Calculated properties

* Ca$_{2}$SbBr [No. 141], ion: Ca, by: vacancy: the learned potential PET-MAD (on structures that it relaxed and DFT didn't) calcium vacancy migration energy E$_{m}$ (machine-learning interatomic potential) 1.03 eV, MLIP migration energy for three-dimensional vacancy-mediated Ca diffusion 1.35 eV
* CaLa$_{2}$Se$_{4}$ [No. 122], ion: Ca, by: vacancy: the learned potential PET-MAD (on structures that it relaxed and DFT didn't) calcium vacancy migration energy E$_{m}$ (machine-learning interatomic potential) 3.00 eV, MLIP migration energy for three-dimensional vacancy-mediated Ca diffusion 3.00 eV
* CaIn$_{2}$S$_{4}$ [No. 227], ion: Ca, by: vacancy: the learned potential PET-MAD (on structures that it relaxed and DFT didn't) calcium vacancy migration energy E$_{m}$ (machine-learning interatomic potential) 0.71 eV, MLIP migration energy for three-dimensional vacancy-mediated Ca diffusion 0.71 eV
* Ca$_{2}$PBr [No. 166], ion: Ca, by: vacancy: the learned potential PET-MAD (on structures that it relaxed and DFT didn't) calcium vacancy migration energy E$_{m}$ (machine-learning interatomic potential) 0.87 eV, MLIP migration energy for three-dimensional vacancy-mediated Ca diffusion 2.45 eV